Calculations on the (010) facet of MgHg₄SeTe₄ (space group Imm2, #44) (4.6 Å thick film) with r²SCAN yield a calculated band gap Eg of 1.3 eV.
With AK13, we obtain for an Al-on-Zn substitution (AlZn) (site 5 of 8) in Zn₈SeTe₇ (space group P3m1, #156) (1 out of 24) (remark: doubtful: the k-mesh, or the interpolation on it, may be too coarse) a calculated maximum gap around the Fermi energy of 1.543 eV.
Calculations on the (112̄0) facet of SrTiF₆ (space group R3̄m, #166) (7.2 Å thick film) with r²SCAN yield an E_surf of 0.2 J m⁻².
Calculations on Ta₂Nb₃Pt (space group Cmmm, #65) with GGA-PBEsol yield an atomic volume of 17 Å³/atom.
Calculations on a neutral Ge vacancy (Vac_Ge) in V₇Ge (space group I4/mmm, #139) (32-atom supercell) with GGA-PBEsol yield a density of states within about 0.4 eV of the Fermi energy of 1.320 states/eV per atom.
Calculations on the (100) facet of SrCrNiP₂ (space group I4̄m2, #119) (3.8 Å thick film) with r²SCAN (remark: doubtful) yield an E_vac − EF of 4.3 eV.
With AM05, we obtain for the (001) surface of CaZnSn (space group Pnma) (11.9 Å film) a density of states within about 0.2 eV of the Fermi energy of 0.233 states/eV per atom.
Calculations on Ca₂LaInSe₂S₂ (space group P2/m, #10) with WC yield an enthalpy of mixing ΔH_mix from the P2/m end members Ca₂LaInSe₄ and Ca₂LaInS₄ of 7.743 meV per atom.
With LDA, we obtain for Ga3PAsSb (space group Cm) a formation energy per atom of -0.2 eV/atom.
With r²SCAN, we obtain for a P-on-Se substitution (P_Se) (site 5 of 7) in V₂Sn₂SSe₇ (space group Cm, #8) (7.14% P doping) a density of states within about 0.4 eV of the Fermi energy of 0.406 states/eV per atom, a spin polarization P close to the Fermi level of 44.38 %, a total magnetization of the cell of 3.217 μ_B and a largest on-site spin moment of 1.286 μ_B.
Calculations on Mg2In7 (space group P-31m) with HISS (remark: doubtful: the k-mesh, or the interpolation on it, may be too coarse) yield a density of states within about 0.2 eV of the Fermi energy of 0.238 states/eV per atom.
Calculations on a neutral Pd vacancy (VPd) (next to 4 Al and 8 Pd) in MoPd₆Al (space group P4/mmm, #123) (32-atom supercell) with LDA yield a density of states within about 0.4 eV of the Fermi energy of 0.733 states/eV per atom.
With GGA-PBEsol, we obtain for the (112̄0) facet of Y₄InSnC₂ (space group P6̄m2, #187) (3.6 Å thick film) an E_surf of 1.0 J m⁻².
With r²SCAN, we obtain for the (010) facet of TiMn₂Pt₃ (space group Cmmm, #65) (5.9 Å thick film) (remark: not the ground state; doubtful) a net magnetic moment μ of 1.3 μB per atom.
Calculations on an Ir-on-Pt substitution (IrPt) in CuAu-I-type PtMn (1 out of 16) with HSE12s (remark: doubtful: the run may have ended in a false, metastable or unconverged electronic or spin state) yield a density of states within about 0.4 eV of the Fermi energy of 0.283 states/eV per atom and a largest on-site spin moment of 4.414 μ_B.
With optB88-vdW, we obtain for the neutral H interstitial (Hᵢ) in Mg₄AlSn (space group P4/mmm, #123) (pure-element reservoirs, 24-atom supercell) (remark: doubtful: it includes the strain energy of another functional's geometry) a formation enthalpy of -0.1 eV.
Calculations on Mg₄RhAu₂Ag (space group R3̄m, #166) with HSE yield a density of states within about 0.2 eV of the Fermi energy of 0.282 states/eV per atom.
With r2SCANh, we obtain for α-K₃NiO₂ a calculated maximum gap around the Fermi energy of 2.210 eV, a calculated energy gap between occupied and unoccupied states of 2.210 eV and a largest on-site spin moment of 0.914 μ_B.
Calculations on a Lu-on-Cr substitution (LuCr) (3-fold site) in Cr₂₃C₆ (space group Fm3̄m, #225) (1 out of 23) with GGA-PBEsol yield a density of states within about 0.4 eV of the Fermi energy of 0.834 states/eV per atom.
With HSE, we obtain for the (110) facet of orthorhombic PtSi (space group Pnma, #62) (4.5 Å thick film) (remark: doubtful) a density of states within about 0.2 eV of the Fermi energy of 0.296 states/eV per atom.
With GGA-PBEsol, we obtain for a neutral La vacancy (VLa) in LaCo₂BP (space group I4mm, #107) (pure-element reservoirs, 25-atom supercell) a formation enthalpy of 3.8 eV.
Calculations on the (112̄0) facet of Pt₂CuIn₄ (space group R3̄m, #166) (4.3 Å thick film) with GGA-PBEsol yield a density of states within about 0.2 eV of the Fermi energy of 0.585 states/eV per atom.
Calculations on As substituting for Sn in La9AlSn2 (space group P4/mmm) (1 in 4) with vdW-DF3-opt1 (remark: doubtful: it includes the strain energy of another functional's geometry) yield a substitution energy of -0.3 eV.
Calculations on a sheet of Nb2Sn3S7Se3 (space group Cm) (1 layer) with HISS yield a calculated minimum vertical band gap of 0.665 eV.